Calculated properties

| Formula | Space group | Case | Method | Remark | Result |
|---|---|---|---|---|---|
| Gd3FeAlS7 | P63 | neutral F interstitial, 24-atom cell | ωB97X | - | largest local spin magnetic moment μ_spin 6.846 μB |
| SnGe2Si3N8 | No. 44 | neutral missing N atom (next to 2 Ge and 2 Si), supercell size: 28 atoms | r2SCAN meta-GGA | - | mean outward NN displacement Δr around the defect 0.026 Å; maximum change in position of a host atom 0.186 Å |
| K2HgTe2 | Ibam | Sb substituting for Te, 1 in 12 | r2SCAN meta-GGA | - | computed HOMO-LUMO gap 0.489 eV |
| Ta6Ga5 | P63/mmc | Cd substituting for Ga (next to 8 Ta), 1 in 20 | r2SCAN meta-GGA | - | substitutional energy 1.88 eV |
| (110)-oriented Hf8C2N3 surface | No. 12 | d_slab = 11.0 Å | TM | - | D(E) averaged from about 0.2 eV below to about 0.2 eV above E_F 0.640 states/eV per atom |
| RbCoF3 (rubidium cobalt fluoride) | No. 123 | Cu dopant on a Co site, 1 of 6 replaced | DFT (PBEsol) | - | cell length a 4.050 Å; unit-cell edge length c 4.155 Å; average of the 6 shortest interatomic distances from the doping site 2.117 Å; lattice volume change on a per-atom basis 0.412 % |
| NiCl2 (nickel chloride) | No. 186 | - | HISS | - | magnetic moment 0.67 μB/atom |
| GaAlAs2 | Cm | neutral Al vacancy, 40-atom cell | DFT (PBEsol) | - | D(E) averaged from about 0.4 eV below to about 0.4 eV above E_F 0.425 states/eV per atom |
| L10 AuCu | - | Mn dopant on a Cu site, 1 of 16 replaced | r²SCAN+rVV10 | doubtful | substitutional energy -0.49 eV |
| InGaSe3 (indium gallium selenide) | No. 9 | - | DFT (PBEsol) | - | bulk modulus B_0 29 GPa |
| Ir-Ni compound Ir3Ni | No. 47 | neutral missing Ni atom, supercell size: 32 atoms | HSE06 hybrid DFT | - | D(E) averaged from about 0.4 eV below to about 0.4 eV above E_F 0.799 states/eV per atom |
| TaCo4Ga3 | I4/mmm | (100) surface, 8.2 Å film | r²SCAN+rVV10 | - | surface formation energy 2.25 J m-2 |